{"compound": "free-standing HfO2 slab (parent phase: monoclinic P21/c, orientation: (111), cation layers: 6)", "system": "bare, doped with 1 Al for Hf and 1 interstitial H per 49 Å² cell, dopants in the middle layers", "method": "LDA on r2SCAN+rVV10 geometries", "remark": "not checked against measurements", "ΔE_sol(Al) (corundum + H2O in, monoclinic HfO2 out) [eV per Al]": 0.982, "magnitude of the change in the vacuum-level step ΔE_vac due to doping [eV]": 0.18}